With PET-MAD-S 1.6 (machine-learned potential), we obtain for In₂SSiTe₂ in P3m1, #156 a c44 of 21.30 GPa, a Poisson's ratio (Hill) of 0.230, a longitudinal wave speed c_L in a polycrystal of 3.283 km/s, an isotropic aggregate V_S of 1.944 km/s and an elastic-constant Debye temperature T_D of 213.9 K.
Calculations on breathing pyrochlore Cr₄CuInSe₈ (parallel spin alignment) with GGA-PBEsol yield a calculated electronic band gap of 0.00 eV.
With r2SCAN+D3(BJ), we obtain for C₆FI₂N₃O₆ in C2, #5 (P = 0.5 GPa) (remark: doubtful) a m_e* of 4.61 mₑ.
Calculations on Sn₂Te₃ in R-3m, #166 (+3% biaxial strain parallel to (0001)) with HSE yield a calculated electronic band gap of 0.00 eV.
With GGA-PBEsol, we obtain for CdSbTi₄ in P-6m2, #187 a formation energy of -0.26 eV atom⁻¹.
With GAM, we obtain for CoNiSb₄V₂ in P-31m, #162 (remark: doubtful: it includes the strain energy of another functional's geometry) a formation energy of 0.23 eV atom⁻¹.
With HSE, we obtain for SrCuMnGe2 in F222 (F222 order) (remark: not the ground state) a DOS near E_F (about ±0.4 eV) of 0.213 states/eV per atom, a spin polarization near the Fermi level of 30.33 % and a maximum local spin moment of 3.967 μB.
With HSE, we obtain for CsGd₄O₈Rb₃ in R-3m, #166 an average volume per atom of 18.1 Å3/atom.
Calculations on zinc aluminate spinel (+1% strain along [110], no Poisson relaxation) with GGA-PBEsol yield a strain-induced change in total energy of 0.914 meV/atom and a longitudinal stress in uniaxial tension (+) or compression (−) of 3.550 GPa.
With DFT-LDA, we obtain for LiAgScAlS4 in I-4 (on the lattice of LiAgAlGaS4) a calculated E_g (direct) of 2.462 eV.
Calculations on GaPt₄Y₄ in C2/m, #12 with r²SCAN yield a mean distance between the Pt site and its first-shell neighbors of 2.929 Å.
With r2SCAN+D3(BJ), we obtain for AgBaLiSe₂ in Cmme, #67 (remark: doubtful: it includes the strain energy of another functional's geometry) a formation energy of -1.32 eV atom⁻¹.
Calculations on Sc3Ga3WO12 in R3 (on the lattice of Sc3In3WO12) with MN12-SX yield a calculated electronic band gap of 4.91 eV.
Calculations on V3Al in Pm-3n (+1.5% biaxial strain in the (001) plane, other dimensions held) with LDA (VWN) yield a DOS near E_F (about ±0.2 eV) of 1.948 states/eV per atom.
With N12, we obtain for GeO₆TaY in P312, #149 (remark: without LO-TO splitting) an ω_max(Γ) of 762 1/cm.
With HSE, we obtain for CaIrLaZn in Amm2, #38 a DOS near E_F (about ±0.2 eV) of 0.521 states/eV per atom, an avg. Fermi velocity v_F of 4.136 10⁵ m/s, a G_H of 25.13 GPa, a Hill Young's modulus E_H of 65.82 GPa, a Poisson's ratio (Hill) of 0.310 and a longitudinal wave speed c_L in a polycrystal of 3.540 km/s.
Calculations on Ag₂Ni₂O₆Te in C2/m, #12 with GGA-PBEsol yield an average volume per atom of 12.3 Å3/atom.
Calculations on Ba₅Cd₈La₂Sr in I4/mmm, #139 with HSE12 yield a calculated electronic band gap of 0.00 eV.
With HSE, we obtain for strontium dioxide in I4/mmm, #139 (P = 3 GPa) a m_e* of 0.57 mₑ.
With DFT-LDA, we obtain for PuSn in Fm-3m, #225 (remark: not the ground state; without LO-TO splitting) an ω_max(Γ) of 139 1/cm.
Calculations on moissanite-6H (carborundum) (+3.6% shear, axes [11-20] and [1-100]) with optB88-vdW yield a calculated E_g (direct) of 3.172 eV. As measured, unstrained SiC (3C, F-43m) has a smallest direct gap of 6.0 eV (298 K).
With PET-OMat-S (machine-learned potential), we obtain for Ca2ZnGe in Fm-3m a minimum optical phonon frequency ω_min at the Γ point (imaginary modes negative) of 83.45 1/cm.
Calculations on Ca₄CsK₂RbSb₄ in I4mm, #107 with HSE yield an average volume per atom of 41.1 Å3/atom.
With PET-OMat-S (machine-learned potential), we obtain for Ti2Cr2C3 in R-3m (remark: doubtful: the cell is unstable against strain in DFT) a G_H of 41.60 GPa, a Hill Young's modulus E_H of 115.3 GPa, a c11 of 256.9 GPa, a c12 of 92.83 GPa, a c13 of 139.6 GPa and a c33 of 259.9 GPa.
With LAK, we obtain for BaNiO₈Te₂ in R-3, #148 a net spin moment of 0.17 Bohr magnetons per atom.
With GGA-PBEsol, we obtain for CuMg₇O₈ in R-3m, #166 (P = 10 GPa) an average volume per atom of 8.8 Å3/atom.
With PET-MAD-S 1.6 (machine-learned potential), we obtain for GeS₅Sr₄ in I4/m, #87 a formation energy of -2.01 eV atom⁻¹.
With GGA-PBEsol, we obtain for Ga₂O₈PTa in Cmmm, #65 (P = 6 GPa) a G_H of 118.9 GPa, a Hill Young's modulus E_H of 308.4 GPa, a Poisson's ratio (Hill) of 0.297, a longitudinal wave speed c_L in a polycrystal of 7.675 km/s and an isotropic aggregate V_S of 4.121 km/s.
With r2SCAN+D3(BJ), we obtain for C₈H₆S₂ in P2₁/c, #14 (+1.2% shear, axes [001] and [010]) (remark: without LO-TO splitting) an ω_max(Γ) of 3247 1/cm.
With HSE, we obtain for Al₄SiSnTe₂ in I-4, #82 (-1% biaxial strain parallel to (001)) an a-axis lattice constant of 6.017 Å, a c of 12.33 Å, a crystal density of 3.792 g/cc, an average nearest-neighbor distance ⟨d_NN⟩ of 2.535 Å, a minimum first-shell distance around Al of 2.436 Å and a distance from aluminum to the furthest atom in its first coordination sphere of 2.754 Å.
Calculations on ScB2C in Pmma with mBEEF (remark: doubtful: it includes the strain energy of another functional's geometry) yield a formation energy of -0.47 eV atom⁻¹.
With DFT-LDA, we obtain for Cu₂SSe₃SiZn in Cm, #8 an orientationally averaged effective hole mass (harmonic average) of 0.244 mₑ.